CsK3Cl4 (Pm-3m) by HSE06 (remark: doubtful: it includes the strain energy of another functional's geometry) → enthalpy of mixing ΔH_mix from the Fm-3m end members KCl and CsCl 35.79 meV atom⁻¹